Calculated properties

| crystal | space group | case | method | result |
|---|---|---|---|---|
| PdPtGe2 | Pmn21 | (100) surface, 3.6 Å film | DFT-PBEsol | average nearest-neighbour interatomic distance 2.516 Å; slab thickness between the outermost nuclei 2.775 Å; minimum atomic pair distance r_min 2.516 Å |
| InGaSSe | P3m1 | 2D form, 3 layers | PBE+D3(BJ) | average nearest-neighbour interatomic distance 2.513 Å; thickness t measured between outermost atomic centres 21.14 Å; mean interlayer spacing ⟨d⟩ 8.049 Å |
| GeSc2SeTe3 | Imm2 | (010) surface, 8.8 Å film | DFT-PBE | average nearest-neighbour interatomic distance 2.724 Å; slab thickness between the outermost nuclei 6.392 Å; minimum atomic pair distance r_min 2.586 Å |
| CaCd2Sb2 | P-3m1 | (10-11) surface, 10.6 Å film | DFT-PBEsol | average nearest-neighbour interatomic distance 2.867 Å; slab thickness between the outermost nuclei 10.60 Å; minimum atomic pair distance r_min 2.775 Å |
| Sc2O3 | R-3 | (11-20) surface, 10.7 Å film | DFT-PBEsol | average nearest-neighbour interatomic distance 2.024 Å; slab thickness between the outermost nuclei 9.646 Å; minimum atomic pair distance r_min 1.922 Å |
| Cu2InGaO4 | P-3m1 | (10-10) surface, 5.4 Å film | DFT-PBEsol | average nearest-neighbour interatomic distance 1.876 Å; slab thickness between the outermost nuclei 4.821 Å; minimum atomic pair distance r_min 1.824 Å |
| Ru2CSi | P21 | (100) surface, 8.8 Å film | DFT-PBEsol | average nearest-neighbour interatomic distance 2.068 Å; slab thickness between the outermost nuclei 7.435 Å; minimum atomic pair distance r_min 1.914 Å |
| alpha-quartz SiO2 | P3121 | (0001) surface, 5.5 Å film | DFT-PBEsol | average nearest-neighbour interatomic distance 1.578 Å; slab thickness between the outermost nuclei 4.476 Å; minimum atomic pair distance r_min 1.525 Å |